First-principles data

formula	symmetry	system	theory	result
C3 Mo1 Ti2	#62	substitutional Ta on the Ti site (Ta_Ti) (site 1 of 2), on 1 of 16 sublattice sites	optB88-vdW	density of electronic states g(E) within roughly 0.4 eV on either side of the Fermi level 0.351 states/eV per atom
Al4 Cu4 In3 Sc4 Sn1	#71	-	MACE-MPA-0 (machine-learned potential)	S-wave velocity of the polycrystalline material 2.868 km s⁻¹; elastic-constant Debye temperature TD 361.6 K
rhombohedral LaNiO3	-	substitutional Ti on the Ni site (Ti_Ni), on 1 of 8 sublattice sites	r2SCAN	density of electronic states g(E) within roughly 0.4 eV on either side of the Fermi level 0.074 states/eV per atom; near-EF spin polarization 82.09 %; total spin magnetic moment of the cell 8 μ_B; max. atomic spin moment ms 1.407 μ_B
Mo1 Re1 S4	#7	two-dimensional (2D) nanosheet, 1-layer slab	r2SCAN+D3(BJ)	work function 4.5 eV
Ru1 Zn4	#87	substitutional Cd on the Zn site (Cd_Zn), on 1 of 20 sublattice sites	HSE06	density of electronic states g(E) within roughly 0.4 eV on either side of the Fermi level 0.226 states/eV per atom
Ga1 In5 Se2 Te4	#156	-	HSE06	density of electronic states g(E) within roughly 0.4 eV on either side of the Fermi level 0.374 states/eV per atom
L12 TiAl3	-	substitutional Pb on the Ti site (Pb_Ti), 6.25% Pb-doped	r2SCAN+SOC	density of electronic states g(E) within roughly 0.4 eV on either side of the Fermi level 0.510 states/eV per atom
ordered Hf0.5Ti0.5Ni	#11	(010) surface, 4.0-Å-thick slab	r2SCAN+rVV10	density of electronic states g(E) within roughly 0.2 eV on either side of the Fermi level 0.947 states/eV per atom
SrThCl6	R-3	-	HSE06	computed band-gap energy 6.6 eV
alpha-TiPt	-	-	r2SCAN	computed band-gap energy 0.0 eV
MgAlGaTe4	C2	-	r2SCAN	computed band-gap energy 1.8 eV
In2 Mg9 Sn1	#123	substitutional Ag on the Mg site (Ag_Mg) (site 1 of 4), on 1 of 36 sublattice sites	r2SCAN+D3(BJ)	substitution energy E_sub 0.1 eV
Cu1 Hf1 In1 Se3	#63	-	r2SCAN	lattice parameter a 3.827 Å; b-axis length 14.47 Å; lattice parameter c 10.10 Å
orthorhombic CsMnO4	#62	(001) surface, 4.0-Å-thick slab	SG4	electron affinity χ 4.6 eV
Ni4Zn	I4/m	(110) surface, 11.8 Å film	PBEsol	work function 4.6 eV
Fe7 Ni1	#139	neutral Ni on the Fe site (Ni_Fe) (site 2 of 3), 32 atoms/cell	r2SCAN	density of electronic states g(E) within roughly 0.4 eV on either side of the Fermi level 0.571 states/eV per atom; near-EF spin polarization -54.27 %; total spin magnetic moment of the cell 78.58 μ_B; max. atomic spin moment ms 2.976 μ_B